Simulation summary

DFT-r2SCAN predicts that In substituting for Al in V2Ir3Al [P4/mmm] (1 in 4) has a unit-cell edge length a of 2.805 angstrom, a length of lattice vector c of 10.60 angstrom, an average nearest-neighbor distance at the 12-coordinate dopant site of 2.736 angstrom and a volume change per atom of 2.262 %.
DFT-r2SCAN predicts that Ti2OF5 [Imm2] has a unit-cell edge length a of 5.508 angstrom, a lattice constant b of 7.593 angstrom and a length of lattice vector c of 5.508 angstrom.